Calculated properties

Compound	Space group	Case	Functional	Remark	Result	measured
β-zinc molybdenum oxide	-	germanium dopant on a molybdenum site (Ge_Mo), 1 in 4	HSE06 hybrid DFT	-	lattice parameter a 4.677 Å; lattice constant b 5.750 Å; c-axis length 4.892 Å; average nearest-neighbor distance at the 4-coordinate dopant site 1.863 Å; ΔV/V (per-atom volumes) -0.274 %	-
bismuth(III) fluoride (BiF₃)	Cmcm, orthorhombic	-	DFT (PBEsol)	-	ΔH_f -2.43 eV/atom	BiF3 (phase not stated): formation enthalpy -909.2 kJ/mol (298.15 K)
TaTiW₆	P4/mmm, tetragonal	bismuth dopant on a tantalum site (Bi_Ta), 1 in 4	DFT (PBEsol)	-	near-Fermi-level density of states (DOS, window half-width ≈ 0.4 eV) 0.606 states/eV per atom	-
AgSeTeY	Cmm2, orthorhombic	neutral native selenium interstitial (Seᵢ), 32-atom cell, from the pure elements	DFT (PBEsol)	-	formation energy E_f 0.38 eV	-
Pd3InSn2	C2/m	Cd substituting for In, 1 in 6	HSE06 hybrid DFT	-	near-Fermi-level density of states (DOS, window half-width ≈ 0.4 eV) 0.376 states/eV per atom	-
YCuPb	P63mc	(10-10) surface, 11.8 Å film	HSE06 hybrid DFT	doubtful: it includes the strain energy of another functional's geometry	surface energy γ 1.37 J/m2	-
ordered Mg₀.₇₅Zn₀.₂₅WN₂	C2/m, monoclinic	-	r2SCAN meta-GGA	-	directionally averaged hole effective mass (harmonic mean) 0.430 m₀; mixing energy relative to MgWN₂ and ZnWN₂ in the P63/mmc structure -1.472 meV/atom	-
Cu₂SiTe₃	Cm, monoclinic	neutral antisite copper on the silicon sublattice (Cu_Si), 30-atom cell	HSE06 hybrid DFT	-	near-Fermi-level density of states (DOS, window half-width ≈ 0.4 eV) 0.265 states/eV per atom	-
(101̄0)-oriented Co₂CuNi₂ surface	P3̄m1, trigonal	6.4 Å film	r2SCAN meta-GGA	-	vacuum work function 4.28 eV	-
(100)-oriented HgSe₄SiTl₂ surface	I4̄2m, tetragonal	11.9 Å film	r²SCAN+rVV10	doubtful: it includes the strain energy of another functional's geometry	surface energy γ 0.30 J/m2	-
NiSiP2	P3m1	(11-20) surface, 8.6 Å film	r²SCAN+rVV10	-	near-Fermi-level density of states (DOS, window half-width ≈ 0.2 eV) 0.363 states/eV per atom	-
ordered Cd₀.₅Zn₀.₅I₂	P4̄m2, tetragonal	tellurium dopant on an iodine site (Te_I) (next to 2 Cd), 1 in 16	HSE06+D3(BJ)	doubtful: it includes the strain energy of another functional's geometry	energy of substitution 2.02 eV	-